Calculated properties

At the DFT-PBEsol level, CdHg$_4$SeTe$_4$ in R3m (ε$_{biax}$ = +3% in the (11$\bar{2}$0) plane) shows a lowest optical phonon at the zone centre (negative if imaginary) of 17.98 cm⁻¹.

According to hybrid DFT (HSE06), AuPbBi in F$\bar{4}$3m has a lowest optical phonon at the zone centre (negative if imaginary) of 59.65 cm⁻¹.

According to r2SCAN+D3(BJ), RbKLi$_2$Se$_2$ in P4mm (ε$_{biax}$ = -1.5% in the (110) plane) has a lowest optical phonon at the zone centre (negative if imaginary) of 79.72 cm⁻¹, a mean electronic relative permittivity of 3.782 and a long-wavelength refractive index (mean over directions) of 1.945.

At the DFT (r2SCAN) level, MgLaNi$_2$P$_2$ in P$\bar{3}$m1 ((11$\bar{2}$0) biaxial strain, ε$_∥$ = -1.5%, ε$_⊥$ = 0) shows a lowest optical phonon at the zone centre (negative if imaginary) of 121.9 cm⁻¹.

At the SevenNet-l3i5 (machine-learned potential) level, Pb$_3$SnS$_4$ in C2/m (ε$_{biax}$ = +1.5% in the (001) plane) shows a lowest optical phonon at the zone centre (negative if imaginary) of -59.01 cm⁻¹.

At the DFT-PBEsol level, CuSn$_4$ in Ccce (uniaxially strained by -2% along [010]) shows a lowest optical phonon at the zone centre (negative if imaginary) of 33.52 cm⁻¹.

According to DFT-PBEsol, CsK3AuCl3 in Pm-3m (-3% biaxial strain in the (111) plane) has a lowest optical phonon at the zone centre (negative if imaginary) of 20.46 cm⁻¹, a mean electronic relative permittivity of 2.787, a long-wavelength refractive index (mean over directions) of 1.669 and a birefringence (extraordinary less ordinary index) of 0.006.

According to DFT-PBEsol, Pb4MgSe2Te3 in R3m has a lowest optical phonon at the zone centre (negative if imaginary) of 32.91 cm⁻¹.

According to DFT-PBEsol, CsK2Ag3Sb2 in R-3m, rhombohedral (lattice fixed to that of RbK2Ag3Sb2) has a lowest optical phonon at the zone centre (negative if imaginary) of 51.52 cm⁻¹.

According to MACE-MPA-0 (machine-learned potential), HfCuSn in P63mc (-2% uniaxial strain along [1-100]) has a lowest optical phonon at the zone centre (negative if imaginary) of 99.31 cm⁻¹.

At the DFT-PBEsol level, Ti$_2$NbB$_2$ in P4/mbm shows a lowest optical phonon at the zone centre (negative if imaginary) of 179.1 cm⁻¹, a resistivity from phonons at 300 K (in the basal plane) of 37.66 μΩ cm, a resistivity from phonons at 300 K (along c) of 16.21 μΩ cm, an electron-phonon coupling constant λ of 0.549 and an electrons' mean free path at 300 K of 3.812 nm.

At the PET-MAD-S 1.6 (machine-learned potential) level, Sr2CuZn in R3m (+1.2% uniaxial strain along [11-20]) shows a lowest optical phonon at the zone centre (negative if imaginary) of 67.93 cm⁻¹.

According to WC, HfPd in Cmcm has a lowest optical phonon at the zone centre (negative if imaginary) of 94.18 cm⁻¹.

At the DFT-PBEsol level, YScInN$_3$ in Imm2 shows a lowest optical phonon at the zone centre (negative if imaginary) of 118.9 cm⁻¹, a mean electronic relative permittivity of 9.545 and a long-wavelength refractive index (mean over directions) of 3.089.

According to MACE-MPA-0 (machine-learned potential), RbMgAuS2 in Cmme has a lowest optical phonon at the zone centre (negative if imaginary) of 16.10 cm⁻¹.

At the DFT (r2SCAN) level, Cd$_5$S$_2$SeTe$_2$ in R3m shows a lowest optical phonon at the zone centre (negative if imaginary) of 22.23 cm⁻¹, a mean lattice thermal conductivity at 300 K of 3.154 W/(m K), a lattice thermal conductivity across the c axis at 300 K of 3.578 W/(m K) and a mean lattice thermal conductivity at 300 K with a single isotope of each element of 3.194 W/(m K).

At the DFT-PBEsol level, CaCo$_3$B$_2$ in P6/mmm shows a lowest optical phonon at the zone centre (negative if imaginary) of 163.7 cm⁻¹, a resistivity from phonons at 300 K (in the basal plane) of 15.10 μΩ cm, a resistivity from phonons at 300 K (along c) of 8.450 μΩ cm, an electron-phonon coupling constant λ of 0.128 and an electrons' mean free path at 300 K of 17.25 nm.

At the DFT-PBEsol level, Au3NbTe4 in P-43m (-2% biaxial strain in the (110) plane) shows a lowest optical phonon at the zone centre (negative if imaginary) of 35.61 cm⁻¹.

According to PET-OMAD-S (machine-learned potential), LaRu$_2$B$_2$ in I4/mmm has a lowest optical phonon at the zone centre (negative if imaginary) of 65.35 cm⁻¹.

At the PET-MAD-S 1.6 (machine-learned potential) level, In$_3$AlSbPAs$_2$ in Cm shows a lowest optical phonon at the zone centre (negative if imaginary) of 43.29 cm⁻¹.

According to r2SCAN+D3(BJ), Pt3TeSe5 in P3m1 has a lowest optical phonon at the zone centre (negative if imaginary) of 28.05 cm⁻¹.

According to PET-OMat-S (machine-learned potential), Hf2W3CN4 in P3m1 has a lowest optical phonon at the zone centre (negative if imaginary) of 64.45 cm⁻¹.

At the DFT-PBEsol level, MoIr$_3$ in P6$_3$/mmc (ε$_{biax}$ = +0.75% in the (0001) plane) shows a lowest optical phonon at the zone centre (negative if imaginary) of 101.1 cm⁻¹.

At the DFT (r2SCAN) level, AlGa$_3$P$_4$ in P3m1 shows a lowest optical phonon at the zone centre (negative if imaginary) of 67.93 cm⁻¹.

At the hybrid DFT (HSE06) level, NaSrInF$_6$ in P312 (at the lattice parameters of NaSrGaF$_6$) shows a lowest optical phonon at the zone centre (negative if imaginary) of 46.03 cm⁻¹.

According to DFT (r2SCAN), Sr$_2$HgO$_2$Cl$_2$ in C2/m (ε$_{biax}$ = +1% in the (001) plane) has a lowest optical phonon at the zone centre (negative if imaginary) of 41.98 cm⁻¹, a mean electronic relative permittivity of 3.295 and a long-wavelength refractive index (mean over directions) of 1.815.

According to DFT-PBEsol, Ba$_2$InO$_3$Br in P4/nmm (ε$_{biax}$ = -2% in the (001) plane) has a lowest optical phonon at the zone centre (negative if imaginary) of 37.63 cm⁻¹, a mean electronic relative permittivity of 4.407, a long-wavelength refractive index (mean over directions) of 2.099 and a birefringence (extraordinary less ordinary index) of -0.002.

According to DFT (r2SCAN), SnGe$_4$SSe$_4$ in R3m (uniaxially strained by -2% along [0001]) has a lowest optical phonon at the zone centre (negative if imaginary) of 37.14 cm⁻¹.

At the SevenNet-l3i5 (machine-learned potential) level, In$_5$AlP$_4$Sb$_2$ in P3m1 (uniaxially strained by -0.75% along [1$\bar{1}$00]) shows a lowest optical phonon at the zone centre (negative if imaginary) of 20.86 cm⁻¹.

According to HSEsol, Sn$_4$S$_5$ in I4/m (ε$_{biax}$ = +2.4% in the (110) plane) (remark: doubtful: the cells may differ in a second way, such as a distortion that only some of them made, so their differences needn't come from the stated change) has a lowest optical phonon at the zone centre (negative if imaginary) of -183.9 cm⁻¹.

According to DFT (r2SCAN), Ti$_3$MoCuNi in I4/mmm (ε$_{biax}$ = +2% in the (110) plane) has a lowest optical phonon at the zone centre (negative if imaginary) of -58.55 cm⁻¹.

At the PET-OMat-S (machine-learned potential) level, Mg2Cd3S3Te2 in R3m shows a lowest optical phonon at the zone centre (negative if imaginary) of 23.97 cm⁻¹.